DFT results

Compound  Space group  System  Method  Shortest Ti···Ti pair distance d_min [Å]
Co2V13Ti  Cm, No. 8  close pair  r²SCAN  2.685
Cu13Ti2Sc11O26  P1, No. 1  far pair  r²SCAN  5.544
Ta11TiAl3C9  Cm  close pair  r²SCAN  3.023
TiHf9N4  P-1, No. 2  middle pair  r²SCAN  4.266